{"compound": "Cd3PbSn2S6", "space_group": "Pm, no. 6", "method": "r²SCAN", "remark": "doubtful: the gap is so narrow that the bands may be inverted", "hole effective mass m_h* harmonically averaged over directions [m_e]": 0.386}
{"compound": "Pd3Au", "space_group": "R-3m, no. 166", "method": "PBEsol+DMFT", "long-time d-shell moment in the paramagnet (maximum over sites) [μB]": 0.111, "maximum instantaneous local moment of a d shell [μB]": 0.699, "quasiparticle mass enhancement": 1.204}
{"compound": "MoTiSi3C5", "space_group": "P3m1, no. 156", "method": "LDA", "theoretical band gap E_g [eV]": 0.0}
{"compound": "TaNO", "space_group": "C2/m", "system": "-0.8% biaxial strain in the (001) plane", "method": "GGA-PBEsol", "strain energy per atom [meV atom⁻¹]": 2.626, "half-trace of the in-plane stress tensor (compression negative) [GPa]": -3.945}
{"compound": "PdSi2", "space_group": "Fm-3m, no. 225", "method": "r²SCAN", "remark": "without LO-TO splitting", "maximum zone-center phonon frequency (no LO-TO splitting) [cm-1]": 264}
{"compound": "LiZn2InO4", "space_group": "I-42m, no. 121", "method": "MACE-MPA-0 (machine-learned potential)", "formation energy per atom [eV atom⁻¹]": -1.7}
{"compound": "Lu2Zn2AsSbO2", "space_group": "P4mm, no. 99", "method": "PET-MAD-S 1.6 (machine-learned potential)", "Voigt–Reuss–Hill shear modulus [GPa]": 33.90, "E_Hill [GPa]": 88.87, "stiffness matrix element C11 [GPa]": 161.9, "stiffness matrix element C12 [GPa]": 54.70, "stiffness matrix element C13 [GPa]": 42.31, "stiffness matrix element C33 [GPa]": 114.7}
{"compound": "W2MoSi", "space_group": "P4_2/mmc, no. 131", "system": "at the lattice parameters of V2MoSi", "method": "BEEF-vdW", "electronic DOS in a window of about ±0.2 eV centered on the Fermi energy [states/eV per atom]": 0.409}